r2SCAN meta-GGA gives NiCu4Zn in Pmma a formation enthalpy of -0.07 eV/atom.
r2SCAN+rVV10 gives Si7C7H in P-3m1 a formation enthalpy of -0.29 eV/atom.
GGA-PBEsol predicts that LaCoSi in P4/nmm has a volume of 19.1 Å³ per atom.
r2SCAN meta-GGA gives LaSnGe in Cmcm a shear modulus μ of 37 GPa and an E-modulus of 92 GPa.
r2SCAN+rVV10 predicts that GeSi3C4 in P3m1 has a computed lowest direct bandgap of 3.69 eV.
r2SCAN, harmonic predicts that IrSi2 in Fm-3m has a lowest zone-center optical phonon frequency from r2SCAN (imaginary modes shown as negative) of 267 1/cm, a frequency of the top phonon branch at Γ at the r2SCAN level, ignoring LO-TO splitting of 307 1/cm, a softest cell-doubling zone-boundary phonon in r2SCAN (imaginary frequencies given as negative) of 55 1/cm, a wavenumber of the largest imaginary mode at the r²SCAN level (written as negative, 0 if absent) of 0 1/cm, a highest lattice vibrational frequency from the r2SCAN meta-GGA of 373 1/cm and a mean phonon wavenumber at the r²SCAN level of 236 1/cm.
r2SCAN+U gives Li2Ni31O32 in P-3m1 a shear modulus μ of 106 GPa and an E-modulus of 271 GPa.
In the lab, NaSi3BO8 (P-1) shows a density of 2.78 g/cm³ (reedmergnerite, measured specific gravity). r2SCAN+rVV10 gives NaSi3BO8 in P-1 a crystal density of 2.82 g cm⁻³, a decomposition energy (negative if stable) of 0 meV per atom and an E_coh per atom of 6.34 eV/atom.
r2SCAN meta-GGA gives a (1 2 0)-oriented surface of BaNd4Os5Si15 in I4 a surface energy σ of 1.37 J/m^2.
r2SCAN meta-GGA predicts that Ba8HfIr4Ta3O24 in Pm-3m has a shear modulus μ of 97 GPa and an E-modulus of 248 GPa.
r2SCAN meta-GGA gives LiBa3AlSb2Se2 in P2/m a formation enthalpy of -1.52 eV/atom.
HSE06 hybrid DFT predicts that Y4PoTe5 in Pmc21 has a computed band-gap energy of 0.55 eV.